Simulation summary

monoclinic BaCaNi (space group P2₁/m, monoclinic) was studied in r2SCAN, where its lattice constant a equals 6.131 angstrom, its b lattice parameter equals 4.196 angstrom, its cell parameter along the c axis equals 8.369 angstrom, its ρ equals 3.702 g/cc, its mean NN distance equals 2.821 angstrom and its β (conventional cell) equals 100.3 degrees.
Neutral interstitial silicon in monoclinic SnSi₅Ge₆ (space group P2, monoclinic) (24-atom cell) was studied in HSE06 (remark: doubtful), where its net magnetic moment of the simulation cell (spin only) equals 0.500 Bohr magnetons and its largest local magnetic moment (spin contribution) equals 0.035 Bohr magnetons.
Within vdW-DF, TiTaCo2Al4 (space group P4mm) is found to have a density of states within about 0.4 eV of the Fermi energy of 0.700 states/eV per atom.
Within PET-OMat-S+D3(BJ) (machine-learned potential), bismuth substituting for tellurium (site 2 of 2) in orthorhombic CaIn₂Te₄ (space group Cccm, orthorhombic) (1 in 16) is found to have an energy of substitution of 1.55 eV.
Within HSE06, a neutral C interstitial in MgB2C2 (space group Pnnm) (60-atom cell) is found to have a maximum displacement of a host atom from its unrelaxed position of 0.736 angstrom.
Within PBEsol, N substituting for O in CsCOF3 (space group P21/c) (1 in 4) is found to have an energy of substitution of 5.32 eV.
A (1 0 0) slab of tetragonal BaZn₂AsSb (space group P4/nmm, tetragonal) (4.8 Å film) was studied in PBEsol, where its density of states within about 0.2 eV of the Fermi energy equals 0.327 states/eV per atom.
Within PBEsol, a (101̄1) slab of rhombohedral Nb₇Ir₆ (space group R3̄m, rhombohedral) (13.4 Å film) is found to have a surface energy of 2.94 J m⁻².